r2SCAN+rVV10 predicts that a C atom (bonded to 2 H, C and Zn; C-C 1.52 Å, C-Zn 2.07 Å) of intact adsorbed ZnEt2 on bare β-Si3N4(10-10) (coverage 0.76 per nm²) (remark: at best metastable, as a reacted form is lower) has a minimum bond distance r_min(C–H) of 1.10 Å, a maximum C–H bond length of 1.26 Å and a perpendicular height above the outermost heavy atom of the adsorbate-free substrate of 2.5 Å.